{"compound": "low-density amorphous InGaZnO4 (4.75 g/cm³)", "system": "hydroxyl's O at interstitial H (charge +1)", "method": "LAK with a full core hole on r2SCAN geometries", "remark": "such values missed their lab check; a learned potential made the glass; some sites aren't minima in HSE06; some sites include a lasting rearrangement of the glass", "defect-induced shift of the O K-edge XANES centroid for the same atom (mean of the 3 sites with 2 In + 1 Ga coordination) [eV]": 1.12, "O K-edge NEXAFS centroid shift from the defect-free reference at the same atom, averaged over 3 sites with 3 In nearest neighbors [eV]": 1.02, "defect-induced shift of the O K-edge XANES centroid for the same atom (mean of the 3 sites with 1 In + 1 Ga coordination) [eV]": 0.92, "mean O K-edge center-of-mass shift with respect to the defect-free structure at the same site, 4 sites bonded to 1 In, 1 Ga and 1 Zn [eV]": 0.79, "defect-induced shift of the O K-edge XANES centroid for the same atom (mean of the 7 sites with 1 In + 2 Zn coordination) [eV]": 0.86}